Calculated properties

compound	system	functional	remark	result
interstitial O in amorphous In-Ga oxide (In:Ga = 1:1)	at a site where it rests at charge 0 as a peroxide ion, with O bonded to Ga at 2.00 Å, In at 2.16 Å, and O bonded to In at 2.22 Å, In at 2.34 Å, In at 2.53 Å	HSE06	a learned potential made the glass; not checked against measurements, and a related check on crystals missed; the RPA puts such levels lower in energy; one site in one model	transition level (0/2-) below Ec 0.91 eV
O_i defect in amorphous In-Ga-Zn oxide, cation ratio In:Ga:Zn = 1:2:1	at a site where it rests at charge 0 as a peroxide ion, with O bonded to Ga at 1.91 Å, Zn at 1.94 Å, and O bonded to Ga at 1.87 Å	HSE06	a learned potential made the glass; not checked against measurements, and a related check on crystals missed; a single hole may be bound too weakly; one site in one model	acceptor level (0/-) below Ec 0.89 eV; double acceptor level (-/2-) below Ec 1.34 eV; acceptor level (0/-) above Ev 1.88 eV; double acceptor level (-/2-) above Ev 1.43 eV
oxygen vacancy in low-density amorphous InGaZnO₄ (5.24 g/cm³)	168-atom sample no. 4	DD-PBE0	a learned potential made the glass; not checked against measurements	energy of the conduction band minimum relative to the (+2/0) transition level, between each charge state's most favourable site 0.31 eV
a-InGaZnO (In:Ga:Zn = 2:3:1) with one O atom replaced by Cl	mean over sites	DD-PBE0	a learned potential made the glass; not checked against measurements; some of its traps are shallow in r2SCAN, and may ionise in a larger cell	transition level (+/-) below Ec -0.10 eV
N-doped amorphous In-Ga-O (one N_O, In:Ga = 2:1)	at an O site originally bonded to In at 2.14 Å, In at 2.16 Å, In at 2.20 Å, In at 2.38 Å	r2SCAN	a learned potential made the glass; not checked against measurements, and a related check on crystals missed; a single hole may be bound too weakly; one site in one model	donor level (+/0) below Ec 0.33 eV; acceptor level (0/-) below Ec 0.67 eV; donor level (+/0) above Ev 1.11 eV; acceptor level (0/-) above Ev 0.76 eV
N-doped amorphous Ga-Zn-O (one N_O, Ga:Zn = 2:1)	at an O site originally bonded to Ga at 1.83 Å, Ga at 1.94 Å, Zn at 2.09 Å	HISS	a learned potential made the glass; not checked against measurements, and a related check on crystals missed; a single hole may be bound too weakly; one site in one model; includes a lasting rearrangement of the glass	donor level (+/0) below Ec 2.42 eV; donor level (+/0) above Ev 1.83 eV
interstitial O in amorphous In-Ga-Zn oxide (In:Ga:Zn = 4:1:1)	at a site where it rests at charge 0 as a peroxide ion, with O bonded to In at 2.12 Å, Ga at 2.18 Å, and O bonded to Zn at 1.97 Å, In at 2.12 Å	r2SCAN	a learned potential made the glass; not checked against measurements, and a related check on crystals missed; a single hole may be bound too weakly; one site in one model; includes a lasting rearrangement of the glass; a lower form of another sort isn't counted	acceptor level (0/-) below Ec 0.78 eV; double acceptor level (-/2-) below Ec 1.13 eV; acceptor level (0/-) above Ev 0.38 eV; double acceptor level (-/2-) above Ev 0.03 eV
N on O's site in amorphous Ga2O3	at an O site originally bonded to Ga at 1.90 Å, Ga at 1.90 Å, Ga at 1.98 Å	r2SCAN	a learned potential made the glass; not checked against measurements, and a related check on crystals missed; the RPA puts such levels lower in energy; one site in one model	transition level (+/-) below Ec 1.79 eV
peroxide defect formed by hole self-trapping (charge state +2) in amorphous In-Ga-Zn-O (In:Ga:Zn = 3:1:2)	on atoms within a few Å of an O site at the top of the valence band, originally bonded to Zn at 1.96 Å, In at 2.05 Å, In at 2.07 Å	HSE06	a learned potential made the glass; not checked against measurements, and a related check on crystals missed; one site in one model	transition level (2+/0) below Ec 1.37 eV; transition level (2+/0) above Ev 0.78 eV
F on O's site in amorphous In-Zn oxide (In:Zn = 1:3)	at an O site originally bonded to Zn at 1.92 Å, Zn at 1.96 Å, Zn at 1.99 Å, Zn at 2.02 Å	HSE06	a learned potential made the glass; not checked against measurements; one site in one model; includes a lasting rearrangement of the glass	transition level (+/-) below Ec -1.36 eV
peroxide defect formed by hole self-trapping (charge state +2) in amorphous In-Ga-Zn-O (In:Ga:Zn = 1:1:2)	mean over sites at the top of the valence band	HSE06	a learned potential made the glass; not checked against measurements, and a related check on crystals missed	transition level (2+/0) below Ec 1.84 eV; transition level (2+/0) above Ev 0.65 eV
N-doped amorphous Ga-Zn-O (one N_O, Ga:Zn = 5:1)	at an O site originally bonded to Ga at 1.81 Å, Ga at 1.84 Å, Zn at 2.08 Å	HSE06 (relaxed in HSE06)	a learned potential made the glass; not checked against measurements, and a related check on crystals missed; the RPA puts such levels lower in energy; one site in one model	transition level (+/-) below Ec 1.67 eV
oxygen vacancy in amorphous indium–gallium–zinc oxide (In:Ga:Zn atomic ratio 3:1:1)	mean over samples	HSE06 (relaxed in HSE06)	a learned potential made the glass; not checked against measurements; the RPA puts such levels lower in energy; some of its traps are shallow in r2SCAN, and may ionise in a larger cell	energy of the conduction band minimum relative to the (+2/0) transition level, between each charge state's most favourable site -0.39 eV
O_i defect in amorphous In-Ga-Zn oxide, cation ratio In:Ga:Zn = 2:1:1	at a site where it rests at charge 0 as a peroxide ion, with O bonded to In at 2.25 Å, In at 2.38 Å, In at 2.43 Å, and O bonded to In at 2.27 Å, Ga at 2.34 Å, In at 2.47 Å	HSE06	a learned potential made the glass; not checked against measurements, and a related check on crystals missed; a single hole may be bound too weakly; one site in one model; includes a lasting rearrangement of the glass	acceptor level (0/-) below Ec 0.52 eV; double acceptor level (-/2-) below Ec 0.99 eV; acceptor level (0/-) above Ev 1.83 eV; double acceptor level (-/2-) above Ev 1.35 eV
interstitial H in amorphous In-Zn oxide (In:Zn = 1:1)	162-atom sample no. 1	HSE06	a learned potential made the glass; not checked against measurements; the RPA puts such levels lower in energy	(+1/-1) transition level below the conduction band minimum (most stable site for each charge state, hydride only for charge -1) -1.07 eV; energy of the conduction band minimum relative to the (+1/-1) transition level, between each charge state's most favourable site -0.40 eV